polycrystalline C54 TiSi2 interconnect line with a 1 nm nonconducting liner, trench twice as deep as wide, 295 K, diffuse walls, grain length three times the conductor's width by LAK + a Boltzmann-Landauer line model (remark: not checked against measurements; some of the line model's inputs missed their lab checks) → unit-length resistance of the line at a trench width of 12 nm 1120 Ω/μm
polycrystalline fluorite NiSi2 interconnect line with a 1 nm nonconducting liner, trench twice as deep as wide, 295 K, diffuse walls, grain length a third of the conductor's width by r²SCAN + a Boltzmann-Landauer line model (remark: not checked against measurements; some of the line model's inputs missed their lab checks; the grain boundaries' resistance may not be converged) → unit-length resistance of the line at a trench width of 12 nm 6070 Ω/μm
a polycrystalline fcc Ir interconnect line with a 2 nm nonconducting liner, trench twice as deep as wide, 295 K, diffuse walls, grains as long as the conductor is wide by PBEsol+SOC + a Boltzmann-Landauer line model (remark: not checked against measurements; some of the line model's inputs missed their lab checks) → unit-length resistance of the line at a trench width of 10 nm 1810 Ω/μm, unit-length resistance of the line at a trench width of 15 nm 420 Ω/μm, unit-length resistance of the line at a trench width of 20 nm 171 Ω/μm, unit-length resistance of the line at a trench width of 50 nm 15.1 Ω/μm
polycrystalline bcc W interconnect line with a 0.5 nm nonconducting liner, trench depth = 2 × width, 295 K, diffuse wall scattering, grains as long as the line is wide by r²SCAN + a Boltzmann-Landauer line model (remark: not checked against measurements; some of the line model's inputs missed their lab checks) → unit-length resistance of the line at a trench width of 8 nm 3280 Ω/μm, unit-length resistance of the line at a trench width of 10 nm 1640 Ω/μm, unit-length resistance of the line at a trench width of 15 nm 492 Ω/μm, unit-length resistance of the line at a trench width of 20 nm 217 Ω/μm, unit-length resistance of the line at a trench width of 50 nm 19.0 Ω/μm